First-principles data

Compound, Case, Functional, Remark, Increase in Gibbs energy at 25 °C across the pair of points setting the barrier in ωB97M-V [kJ/mol]
the aqueous cleavage of the Si-N bond of Si(CH3)(NH2)2-NHSiH3 (a cluster model of SiCN) by F⁻ with NH4⁺, "3 further explicit waters, etchant at 1 mol/L, its parts already together, associative path", B3LYP-D4/C-PCM, "this method missed its lab check; probably overstates the barrier, as another protonated group would leave first; ωB97M-V's Si-N barriers are far below those from measured etch rates", 57.1
aqueous-phase scission of the silicon–oxygen bond in Si(OH)3-OSi(OH)3 (a molecular model for SiO2) by HF, "no further explicit solvent waters, etchant at 1 M, associative pathway", B3LYP-D4/C-PCM, this method missed its lab check, 96.6